Computed values

ωB97M-V/SMD//B3LYP-D4 gives the Si(OH)F-Si + NH2O⁻ reaction in water (Si–Si cleavage, (100)-like edge of the H-capped Si10 cage) (3 further explicit waters, etchant at 1 mol/L, associative path) (remark: this method missed its lab check) a free energy of activation ΔG_act (25 °C, max. rise from reactants or any prior minimum) of 23.1 kJ mol⁻¹ and a log10 of the pseudo-first-order Eyring rate constant per bond in s⁻¹ at 25 °C and 1 mol/L etchant of 8.8.

r2SCAN+rVV10 with HSE06 band edges gives the point defect C(i) in GaAlSb2 [P-4m2] (an ordered alloy) (remark: a lower state may be missing; spin-orbit coupling matters here, and is left out) a (1+/0) charge transition level above the VBM of 0.19 eV and a (1+/0) charge transition level below the CBM of 0.90 eV.